Calculations on calcium gallium tantalum oxide (Ca2GaTaO6) (C2/m) with DFT-r2SCAN yield a mean Bader basin volume (Ca) of 11.7 Å³, a mean Bader basin volume (Ga) of 6.7 Å³, a mean Bader basin volume (Ta) of 8.7 Å³ and a mean Bader basin volume (O) of 12.8 Å³.
Calculations on ordered CuSe0.25S0.75 (Pmn21) with DFT-r2SCAN yield a mean Bader basin volume (Cu) of 13.0 Å³, a mean Bader basin volume (Se) of 25.2 Å³ and a mean Bader basin volume (S) of 22.1 Å³.